Simulation summary

Crystal; Theory; Remark; Result
Tc3Ru gate electrode on a-HfO2; r2SCAN with HSE06 band edges; "a learned potential made the glass; doubtful"; p-type Schottky barrier 3.70 eV
amorphous Sr0.7Si0.3O1.3 on GaN; r2SCAN with hybrid band edges; a learned potential made the glass; hole injection barrier 0.637 eV
a-B0.7Ba0.3O1.35 on a GaN substrate; r2SCAN with hybrid band edges; a learned potential made the glass; hole injection barrier 1.64 eV
CoSb gate electrode on a-HfSiO4; r2SCAN with HSE06 band edges; "a learned potential made the glass; doubtful"; p-type Schottky barrier 4.11 eV
Al3Zn gate electrode on a-HfO2; r2SCAN with HSE06 band edges; "a learned potential made the glass; doubtful"; p-type Schottky barrier 4.37 eV
a-B0.9Ti0.1O1.55 on a GaN substrate; r2SCAN with hybrid band edges; a learned potential made the glass; hole injection barrier 2.57 eV
monolayer PbI2 on NiSi2(111); r2SCAN+rVV10 with HSE06 band edges; this method failed a lab check: a barrier's change between two contacts, against spectra; p-type Schottky barrier 2.36 eV
cubic TiN(100)/rhombohedral TlBiS2(10-14) Schottky contact; r2SCAN+rVV10 with HSE06 band edges; this method failed a lab check: a barrier's change between two metals on one substrate; p-type Schottky barrier 0.813 eV
RhSb on amorphous SiO2; r2SCAN with HSE06 band edges; "a learned potential made the glass; doubtful"; p-type Schottky barrier 4.76 eV
AlY gate electrode on a-ZrO2; r2SCAN with HSE06 band edges; "a learned potential made the glass; doubtful"; p-type Schottky barrier 4.34 eV
IrTi on amorphous Al2O3; r2SCAN with HSE06 band edges; "a learned potential made the glass; doubtful"; p-type Schottky barrier 4.35 eV
PtSc gate electrode on a-HfO2; r2SCAN with HSE06 band edges; "a learned potential made the glass; doubtful"; p-type Schottky barrier 4.36 eV
Co3Mo on amorphous SiO2; r2SCAN with HSE06 band edges; "a learned potential made the glass; doubtful"; p-type Schottky barrier 5.08 eV
Mo3Cu gate electrode on a-ZrO2; r2SCAN with HSE06 band edges; "a learned potential made the glass; doubtful"; p-type Schottky barrier 3.89 eV
Hf3Nb on amorphous ZrO2; r2SCAN with HSE06 band edges; "a learned potential made the glass; doubtful"; p-type Schottky barrier 4.22 eV
amorphous Ti0.9Al0.1O1.95 on GaN; r2SCAN with hybrid band edges; a learned potential made the glass; hole injection barrier 0.929 eV
a-La0.5Si0.5O1.27N0.32 on a GaN substrate; r2SCAN with hybrid band edges; a learned potential made the glass; hole injection barrier -0.172 eV
BiY gate electrode on a-SiO2; r2SCAN with HSE06 band edges; "a learned potential made the glass; doubtful"; p-type Schottky barrier 5.81 eV
tetragonal Cr5B3(112)/rhombohedral Bi2GeTe4(0001) Schottky contact; r2SCAN+rVV10 with HSE06 band edges; this method failed a lab check: a barrier's change between two metals on one substrate; p-type Schottky barrier 0.430 eV
MoPt gate electrode on a-SiO2; r2SCAN with HSE06 band edges; "a learned potential made the glass; doubtful"; p-type Schottky barrier 4.66 eV
a-Ta0.7Mg0.3O2.05 on a 4H-SiC substrate; r2SCAN with hybrid band edges; a learned potential made the glass; hole injection barrier 2.43 eV
cubic LaS(100)/cubic PbS(100) Schottky contact; r2SCAN+rVV10 with HSE06 band edges; this method failed a lab check: a barrier's change between two metals on one substrate; p-type Schottky barrier 1.17 eV
a-Ho0.7Si0.3O1.41N0.16 on a 4H-SiC substrate; r2SCAN with hybrid band edges; "a learned potential made the glass; 4f levels left out"; hole injection barrier 1.48 eV
Pt3Y gate electrode on a-SiO2; r2SCAN with HSE06 band edges; "a learned potential made the glass; doubtful"; p-type Schottky barrier 5.19 eV